| Compound | Space group | System | Theory | Result | measured |
|---|---|---|---|---|---|
| monoclinic Pd7SnTe8 | P2/m, #10 | middle pair | PBEsol | density of states within about 0.4 eV of the Fermi energy 0.525 states/eV per atom | - |
| Pt4SSe5Te2 | P1 | - | MS-PBEl | density of states within about 0.4 eV of the Fermi energy 0.277 states/eV per atom | - |
| rhombohedral Pd3Pt5 | R-3m, #166 | Ni_Pd, 1 in 12 | r2SCAN | density of states within about 0.4 eV of the Fermi energy 1.350 states/eV per atom; spin polarization near EF -14.44 %; maximum local spin moment 1.292 μB | - |
| Sc2RhGa8 | Cmmm | - | r2SCAN+D3(BJ) | density of states within about 0.4 eV of the Fermi energy 0.297 states/eV per atom | - |
| monoclinic Sn2Au2Pd | C2/c, #15 | neutral V_Au, 30-atom cell | HSE06 | density of states within about 0.4 eV of the Fermi energy 0.317 states/eV per atom | - |
| Nb2Mo8CuPtAl4 | Cm | - | vdW-DF3-opt1 | density of states within about 0.4 eV of the Fermi energy 0.605 states/eV per atom | - |
| L12 Pd3Fe | - | - | HSE06 | density of states within about 0.4 eV of the Fermi energy 0.397 states/eV per atom; spin polarization near EF -29.81 %; maximum local spin moment 3.842 μB | ordered moment = 2.73 μB (Cu3Au type, for Fe, 300 K, neutron diffraction and magnetization) |
| orthorhombic Al5Ge | Cmmm, #65 | neutral Ge_Al (site 3 of 3), 36-atom cell | HSE06 | density of states within about 0.4 eV of the Fermi energy 0.353 states/eV per atom | - |
| tetragonal AlSc3Ge2Se2 | I4/mmm, #139 | - | PBEsol | density of states within about 0.4 eV of the Fermi energy 0.312 states/eV per atom; GH 45.12 GPa; modulus of elasticity (Hill average) 114.5 GPa; alloy formation enthalpy from the P4/mmm parent compounds Sc2GeSe and Al2GeSe 56.63 meV/atom; isotropic Poisson ratio (VRH) 0.270; polycrystalline longitudinal sound velocity 5.422 km/s | - |
| Nb6WCN6 | P3m1 | Ta substituting for Nb (site 2 of 6), 16.7% Ta | PBEsol | density of states within about 0.4 eV of the Fermi energy 0.158 states/eV per atom | - |
| hexagonal Ta2CN | P-6m2, #187 | S_C, 1 in 8 | MS-B86bl | density of states within about 0.4 eV of the Fermi energy 0.432 states/eV per atom | - |
| monoclinic GaZnMg6 | C2/m, #12 | neutral B_i, 32-atom cell | PBEsol | density of states within about 0.4 eV of the Fermi energy 0.378 states/eV per atom | - |